DFT results

r²SCAN run on F on O's site in a stack of amorphous Al2O3 between W(110) electrodes with 6.2 more O per nm², 1.8 Å from the electrode's outer plane at interface 1, at a site bonded to 1 Al + 3 W, 8.8×10¹³ per cm² (remark: one site in one model; the defect moves or rebonds away from this site) finished: number of Bader electrons that the electrode gains from the defect = 0.47, length of the F atom's shortest bond, to Al = 1.81 Å, Bader charge of the F atom = -0.86 e